SevenNet-0 (machine-learned potential) predicts that hexagonal antiperovskite LiBa3N has an energy of formation of -0.3 eV per atom.